Computed values

formula; space group; case; method; remark; result
monoclinic HfO2; P21/c; N on O's site next to N on O's site, charge +2, spin 1, on the O site with 3 Hf at a mean 2.08 Å and the O site with 3 Hf at a mean 2.08 Å, about C1 symmetry, nucleus: Hf with 6 O at 2.03 to 2.27 Å and 1 N at 2.33 Å, 3.11 Å from the atom with the most spin, mean of 2 alike; DFT-HSE06; -; "net spin on the atom (in its Voronoi cell) 0.038 electrons; net s spin on the atom (in its PAW sphere) 0.002 electrons; net p spin on the atom (in its PAW sphere) 0.004 electrons; net d spin on the atom (in its PAW sphere) 0.028 electrons"
HCO adsorbed on Mo(110) precovered with 1.7 (CH3)3CN per nm²; -; 1.75 nm² cell; RPBE//rev-vdW-DF2; the same calculation in rev-vdW-DF2 missed its lab check on clean surfaces; formation energy (against CH4(g), H2O(g) and H2(g)) 0.90 eV
phosphosilicate glass (PSG) with P:Si = 1:8 (Si₃₂P₄O₇₄ model); -; one CO molecule, at one cell's bottleneck, in a ring of 9 Si, 1 P and 10 O atoms, centred 2.22 Å from the nearest atom of the undisturbed glass, closest contact C to O 2.46 Å; rev-vdW-DF2 on r2SCAN+rVV10 geometries; "not checked against measurements; the glass is a bond-switching model"; "barrier to permeation (highest point of the easiest path through the glass, relative to the free gas) 0.96 eV; barrier to diffusion (highest point of the easiest path through the glass, relative to the lowest site) 1.31 eV"
ferroelectric o-phase (Pca21) Hf₀.₅Zr₀.₅O₂ (001) layer between two grounded W (110) contacts; -; 8 cation planes thick, ordered alloy, bcc W strained to fit the film, abrupt single-domain model, polarization counted from cubic fluorite, with 1/2 O removed and 1/2 N added for each outermost cation at its top interface, polarized toward the top interface, at the interface that the polarization points toward; r2SCAN+rVV10; "not checked against measurements; the film reconstructed here"; "areal density of contacts from the film's Zr to the electrode's W 12.6 per nm²; shortest length of contacts from the film's Zr to the electrode's W 2.80 Å; mean length of contacts from the film's Zr to the electrode's W 3.16 Å; areal density of contacts from the film's Hf to the electrode's W 15.1 per nm²; shortest length of contacts from the film's Hf to the electrode's W 2.88 Å; mean length of contacts from the film's Hf to the electrode's W 3.29 Å"
Cl-capped silicon (100)-(2×1) surface, one Cl on each atom of the dimers; -; full inhibitor layer of aniline (bound by aniline + Cl* → C6H6N* + HCl), 1.18 nm² cell, 3.4 molecules per nm²; optB88-vdW//r2SCAN+rVV10; "r2SCAN+rVV10 missed its lab check on layers' densities and losses; this layer may not form"; "mean reaction energy per molecule 0.04 eV; reaction energy of putting back the most weakly held molecule -0.18 eV"
Ga-Zn-O in the amorphous phase (Ga:Zn at. ratio 2:1); -; O atom (bonded to 2 Ga and 1 Zn at 1.83 to 1.95 Å), defect-free, quenched sample 1; HSE06 on r2SCAN geometries; "such values missed their lab check; a learned potential made the glass"; quadrupole coupling C_Q of ¹⁷O 5.70 MHz
O + Ar system (two neutral atoms in free space); -; lowest electronic state found, relative to the separate atoms; scalar-relativistic PBE0; not checked against measurements; "interaction energy (1.4 Å apart) 3.027 eV; interaction energy (1.5 Å apart) 2.228 eV; interaction energy (1.6 Å apart) 1.868 eV; interaction energy (1.8 Å apart) 1.781 eV; interaction energy (2 Å apart) 0.904 eV; interaction energy (2.2 Å apart) 0.408 eV"
Si₃Ge (space group P-4m2) with 4.17% of the Si atoms replaced by In (1.5×10²¹ cm⁻³); -; ordered alloy, periodic array of neutral dopants, site beside 2 Si and 2 Ge, at the undoped r2SCAN lattice, site symmetry mm2, no spin-orbit coupling; LAK on r2SCAN geometries; "not checked against measurements; another form is close in energy, and other methods may prefer it; the band is ill-defined at some k-points"; "Fermi level below the valence band edge 0.380 eV; Fermi level below the conduction band edge 1.075 eV"
Al(111) with 3.6 F per nm² on its terrace; -; etch step *AlF2 + *F → AlF3(g) (the Al is an adatom, and takes F from the terrace), 1.10 nm² cell; RPBE//r2SCAN+rVV10; not checked against measurements; "reaction energy (to the separated products) -0.04 eV; reaction energy (to the adsorbed products, before desorption) -0.49 eV; desorption energy of the gaseous product 0.45 eV; reaction energy (to the adsorbed product in its lowest form found) -0.85 eV; desorption energy of the gaseous product (from its lowest adsorbed form found) 0.82 eV"
Heusler ScNi₂In; -; -; PBEsol + Boltzmann transport; the same calculation in r2SCAN missed its lab check; "phonon-limited resistivity at 295 K 13.9 μΩ cm; phonon-limited resistivity at 373 K 17.8 μΩ cm; phonon-limited resistivity at 673 K 32.6 μΩ cm"
ScN; #225; slip by 1/6[1̄1̄2] on the (111) plane; LDA on r2SCAN geometries; not checked against measurements; "unstable stacking fault energy (relaxed only along the normal) 2177 mJ/m²; fault energy after the whole slip (relaxed only along the normal) 2174 mJ/m²"
wurtzite GaN with 16.7% Ca and 16.7% Hf on the cation sublattice; -; (0001) film at +2% biaxial strain, one quasi-random Ga32Ca8Hf8N48 cell; r2SCAN+rVV10; -; "mean Born effective charge of N (perpendicular to c) -2.78 e; mean Born effective charge of N (along c) -2.93 e"
an N dangling bond (backed by three Ga) near the interface of SiO2 on GaN(1-100); -; 0.8 Å into the GaN from interface 1, total charge 0, reaction: N• + H2 → N-H + H; HISS; "one path at one site in one model; not checked against measurements"; forward barrier 0.17 eV
native oxide of tungsten, modeled as amorphous WO₃ with 4.1 OH per nm²; -; "HfCl4 adsorbed on a full inhibitor layer of acetic acid (bound by AcOH + OH* → C2H3O2* + H2O; 3.4 per nm²), 1.46 nm² cell"; r2SCAN+rVV10; "not checked against measurements; one patch of a glass that a learned potential made"; molecular adsorption energy (negative if bound) -1.44 eV
Al(hfac)(CH3)2 adsorbed on Al-terminated θ-CuAl2(001); -; hfac: hexafluoroacetylacetonate; r2SCAN+rVV10//rev-vdW-DF2; the same calculation in rev-vdW-DF2 missed its lab check; "adsorption energy (negative if bound) -2.61 eV; formation energy (against Al(s), CH4(g), H2O(g), HF(g) and H2(g)) 7.35 eV"
amorphous Si3N4 with 4.3 NH2 and 4.3 NH per nm², carrying the product of Mo(C6H6)2 → Mo(C6H6)* + C6H6; -; H2 adsorbed, 1.16 nm² cell; r2SCAN+rVV10; "includes a rearrangement of the surface; one patch of a glass that a learned potential made; the adsorbed molecule has a nearly broken bond; the precursor's own reaction is doubtful; the slab has a lower form"; "change in the cell's dipole moment on adsorption (positive if its positive end points outward) -0.27 e Å; zero-point correction to the adsorption energy 0.13 eV; harmonic entropy of adsorption (250 °C, 1 bar) -124 J/(mol K)"
β-SiC; -; O-for-C substitution (OC), 3C polytype, charge +1, spin 1/2, about Td symmetry, nucleus: O with 4 Si at 1.99 to 2.02 Å, part of the defect, 1.99 Å from the atom with the most spin; PBEsol on HSE06 geometries; the cell is far too small for this state; "isotropic ¹⁷O hyperfine coupling a -100 MHz; axial ¹⁷O hyperfine coupling b (A∥ = a + 2b) 0.00 MHz; quadrupole coupling eQVzz/h of ¹⁷O 0.00 MHz; net spin on the atom (in its Voronoi cell) 0.019 electrons"
Ir; Fm-3m; dissolved Ag; RPBE on r2SCAN geometries; the same calculation in r2SCAN missed its lab check on differences between solutes; equilibrium activation energy of diffusion by vacancies, from its most stable site 3.68 eV
transition-state structure for vapor-phase formation of Hf(CH₃O)I₃ and SiI(OSiH₃)₃ from HfI₄ and Si(OCH₃)(OSiH₃)₃; -; "singlet path; second reactant: a molecular model of a methoxy group; surface modeled: silica"; ωB97X-D3(BJ); another of the model's groups binds in the highest saddle, which may lie too low; "Si-I distance (forming bond) 2.75 Å; Si-I Mayer bond order (forming bond) 0.56"
amorphous In-Ga-Zn oxide (In:Ga:Zn = 1:3:2); -; "O atom (bonded to 1 In, 1 Ga and 1 Zn; 2.98 Å from the defect) at interstitial H (charge -1; as a hydroxyl; nearest metals Ga at 2.4 Å, Zn at 2.7 Å, Ga at 2.9 Å, In at 3.1 Å and In at 3.2 Å)"; LAK on r2SCAN geometries; "such values missed their lab check; a learned potential made the glass; metals trap two of the electrons, and in HSE06 such forms are almost never as stable as charge +1; includes a lasting rearrangement of the glass"; quadrupole coupling C_Q of ¹⁷O 4.81 MHz
diamond (C); -; Cu interstitial (Cuᵢ); DD-RSH-CAM; -; "distance from the Cu atom to its nearest neighbour, C (charge +1) 1.72 Å; distance from the Cu atom to its nearest neighbour, C (charge 0) 1.67 Å; distance from the Cu atom to its nearest neighbour, C (charge -2) 1.71 Å"
HfO₂:(Nb,N) in the polar Pca2₁ phase, 12.5% cation-site Nb and 6.25% anion-site N; -; stress-free, one quasi-random Hf28Nb4O60N4 cell, uniform polarization reversal with oxygen crossing the cation planes, through Pbcm; DFT (LDA); "the same calculation in r2SCAN+rVV10 missed its lab check; real films switch at far lower fields"; "intrinsic coercive field from the path's steepest slope (forward) 18.8 MV/cm; intrinsic coercive field from the path's steepest slope (backward) 18.3 MV/cm"
B + Xe system (two neutral atoms in free space); -; lowest electronic state found, positive if the Xe end is positive; scalar-relativistic r2SCAN; -; "dipole moment (1.6 Å apart) 2.75 D; dipole moment (1.8 Å apart) 5.10 D; dipole moment (2 Å apart) 4.32 D; dipole moment (2.2 Å apart) 3.51 D; dipole moment (2.4 Å apart) 2.77 D; dipole moment (2.6 Å apart) 2.13 D"
clean strained-Ge (001) surface (2×1, −3.0% in-plane strain); -; reaction GeH4(g) → GeH3* + H* (dissociative adsorption) at the two atoms of one dimer (bare Ge and bare Ge), 2.41 nm² cell; transition-state theory on r2SCAN+rVV10; this method missed its lab check on barriers; "log10 of the rate of crossing the barrier in s⁻¹ (from the gas at 1 Torr, per free site, 300 °C) 0.3; log10 of the rate of crossing the barrier in s⁻¹ (from the gas at 1 Torr, per free site, 400 °C) 0.7; log10 of the rate of crossing the barrier in s⁻¹ (from the gas at 1 Torr, per free site, 500 °C) 1.1; log10 of the rate constant of crossing the barrier in s⁻¹ (from the adsorbed state, 300 °C) 6.7; log10 of the rate constant of crossing the barrier in s⁻¹ (from the adsorbed state, 400 °C) 7.6; log10 of the rate constant of crossing the barrier in s⁻¹ (from the adsorbed state, 500 °C) 8.2"